According to HSE, 2H-silicon (under uniaxial strain of +0.8% in the [0001] direction) has a calculated smallest valence-to-conduction band gap at the same k-point of 1.800 eV. Experimentally, unstrained Si (phase not stated) has a smallest direct gap of 3.4 eV (4.2 K, at Γ point). At the HSE06@PBE level, trigonal InGaS2 (space group P3m1) shows a calculated smallest valence-to-conduction band gap at the same k-point of 1.774 eV. At the HSE06@PBE level, orthorhombic CaMgAsI (space group Pmm2) shows a calculated smallest valence-to-conduction band gap at the same k-point of 2.042 eV. At the r²SCAN level, In4Ga2P3As3 (space group Cm) (-0.75% uniaxial strain along [001]) shows a calculated smallest valence-to-conduction band gap at the same k-point of 0.697 eV. At the HSE level, TaVO5 (space group Pm) shows a calculated smallest valence-to-conduction band gap at the same k-point of 2.701 eV. According to GGA-PBEsol, 27R-silicon carbide (under biaxial strain of -1.2% in the (0001) plane) has a calculated smallest valence-to-conduction band gap at the same k-point of 3.060 eV. When unstrained SiC (3C, F-43m) is measured, the smallest direct gap is 6.0 eV (298 K). According to GGA-PBE, SnSi7 (space group Cm) (+4.5% uniaxial strain along [100], other dimensions held) (remark: doubtful: the gap is so narrow that the bands may be crossed or inverted) has a calculated smallest valence-to-conduction band gap at the same k-point of 0.189 eV. According to GGA-PBEsol, SnSi3O8 (space group R3m) (on the lattice of GeSi3O8) has a calculated smallest valence-to-conduction band gap at the same k-point of 3.885 eV.